When the (001) surface of NaCuF3 [Pnma] (8.1 Å film) is calculated with r2SCAN (remark: doubtful: two programs disagree under PBEsol), the net magnetic moment μ is 0.20 Bohr magnetons per atom. We ran HISS+SOC on the PbS2Sn(010) surface [C2/m] (8.2 Å thick) (remark: doubtful: the cells may differ in a second way, such as a distortion that only some of them made, so their differences needn't come from the stated change) and found that its ionisation energy is 5.10 eV.